crystal	symmetry	case	theory	result
periclase (MgO)	-	N–F defect pair (NO–FO)	r2SCAN	pair binding energy (F$_\text{O}^{+1}$ + N$_\text{O}^{+1}$ -> (F$_\text{O}$-N$_\text{O}$)$^{+2}$, energy released on pairing) -0.37 eV; pair binding energy (F$_\text{O}^{+1}$ + N$_\text{O}^{0}$ -> (F$_\text{O}$-N$_\text{O}$)$^{+1}$, energy released on pairing) 0.09 eV; pair binding energy (F$_\text{O}^{+1}$ + N$_\text{O}^{-1}$ -> (F$_\text{O}$-N$_\text{O}$)$^{0}$, energy released on pairing) 0.55 eV
ZrHfO$_4$	Pc, monoclinic	C–Al defect pair (CO–AlHf), ordered alloy	HSE06	pair binding energy (Al$_\text{Hf}^{-1}$ + C$_\text{O}^{+1}$ -> (Al$_\text{Hf}$-C$_\text{O}$)$^{0}$, energy released on pairing) 1.36 eV; pair binding energy (Al$_\text{Hf}^{-1}$ + C$_\text{O}^{-2}$ -> (Al$_\text{Hf}$-C$_\text{O}$)$^{-3}$, energy released on pairing) -0.27 eV